Computed values

Calculations on the (10-11) Ca2Zn6Ga surface (P-3m1, #164) (top layer Ca, then Zn) with r2SCAN yield an outer atoms move out from slab middle (Ca) of -0.12 Å.
Calculations on the (001) ZnBeSe2 surface (P-4m2, #115) (top layer half a plane of Zn, then Se) with r2SCAN yield an outer atoms move out from slab middle (Zn) of -1.09 Å.
Calculations on the (010) BaSrMgAsP surface (Cmc21, #36) (top layer Ba, then As) with r²SCAN+rVV10 yield an outer atoms move out from slab middle (Ba) of -0.25 Å.
With r2SCAN, we obtain for the (001) surface of GeV4Se8 (I-4m2) (ending in 4 Se over 2 V) an outer atoms move out from slab middle (Se) of 0.05 Å.
With r2SCAN, we obtain for the (010) Sr3Hf2O7 surface (Ccce, #68) (top layer O, then Sr) an outer atoms move out from slab middle (O) of -0.02 Å.
Calculations on the (011) Y3Ga9Al2 surface (Immm, #71) (top layer half a plane of Ga, then Ga and Y) with r2SCAN yield an outer atoms move out from slab middle (Ga) of -0.50 Å.
Calculations on the (001) surface of marcasite-type RuSb2 (Pnnm) (ending in half a plane of RuSb2 over RuSb2) with r2SCAN yield an outer atoms move out from slab middle (Ru) of -0.11 Å and an outer atoms move out from slab middle (Sb) of -0.02 Å.
With r2SCAN, we obtain for the (001) TiNbSbO6 surface (P-1, #2) (top layer half a plane of Sb, then 2 O) an outer atoms move out from slab middle (Sb) of -0.70 Å.
With r2SCAN, we obtain for the (112) BaZn2Sn2 surface (P4/nmm, #129) (top layer ZnSn, then Ba2Zn2Sn2) an outer atoms move out from slab middle (Zn) of -0.42 Å and an outer atoms move out from slab middle (Sn) of 0.19 Å.
Calculations on the (001) K2RuCl6 surface (C2/m, #12) (top layer KCl2, then Cl) with r²SCAN+rVV10 yield an outer atoms move out from slab middle (K) of -0.20 Å and an outer atoms move out from slab middle (Cl) of -0.04 Å.
With r2SCAN, we obtain for the (100) monoclinic NiCo2Se4 surface (top layer half a plane of Ni, then 2 Se) an outer atoms move out from slab middle (Ni) of -0.41 Å.
With r2SCAN, we obtain for the (101) RbNaTiO3 surface (C2/c, #15) (top layer O, then RbNaTiO) an outer atoms move out from slab middle (O) of 0.19 Å.
Calculations on the (100) ScNb2Al4 surface (I4/mmm, #139) (top layer 2 Al, then ScNb2) with r2SCAN yield an outer atoms move out from slab middle (Al) of -0.03 Å.
Calculations on the (010) Sr2SnO4 surface (Cmce, #64) (top layer O, then Sr) with r2SCAN yield an outer atoms move out from slab middle (O) of 0.01 Å.
With r2SCAN, we obtain for the (201) surface of YOF (Pnma) (ending in OF over O) an outer atoms move out from slab middle (F) of 0.05 Å and an outer atoms move out from slab middle (O) of -0.09 Å.
With r2SCAN, we obtain for the (10-11) Sr3GaN3 surface (P63/m, #176) (top layer Sr, then N) an outer atoms move out from slab middle (Sr) of -0.18 Å.